Simulation summary

## (10-10)-oriented wurtzite GaP surface, slab thickness = 6.7 Å
LDA results
remark: doubtful: it includes the strain energy of another functional's geometry
specific surface energy: 0.86 J/m^2
measured: GaP (F-43m): surface energy 1.5 J/m² (single crystal, (110) face, indentation bend fracture)

## (010)-oriented MgO6V2 surface in C2/m, No. 12, slab thickness = 3.5 Å
CHGNet 0.3.0 (machine-learned potential) results
specific surface energy: 0.24 J/m^2

## (110)-oriented AgNaO surface in F-43m, No. 216, slab thickness = 7.9 Å
PBEsol results
specific surface energy: 0.18 J/m^2

## (10-10)-oriented AlMg surface in R-3m, No. 166, slab thickness = 7.0 Å
PBEsol results
specific surface energy: 0.83 J/m^2